r²SCAN gives Sr2Zn7Si (No. 115) an imaginary part of the interband dielectric function at 0.5 eV of 87, an imaginary part of the interband dielectric function at 0.75 eV of 47, an imaginary part of the interband dielectric function at 1 eV of 26, an imaginary part of the interband dielectric function at 1.25 eV of 19, an imaginary part of the interband dielectric function at 1.5 eV of 14 and an imaginary part of the interband dielectric function at 2 eV of 20.
r²SCAN+U predicts that SrIn2NpBr8 (No. 10) has a magnetic moment of 0.0 μB per atom.
r²SCAN predicts that BeSeO3·H2O (No. 19) has a pressure derivative of the band gap of -33.7 meV/GPa, a theoretical dE_g/d ln V of 0.85 eV, a theoretical derivative of the smallest direct gap with respect to ln V of 0.85 eV and a bulk modulus of elasticity of 25.1 GPa.
r²SCAN predicts that LiYGe2O6 (No. 15) has an E(VB) − E(VB−1) of 0.07 eV.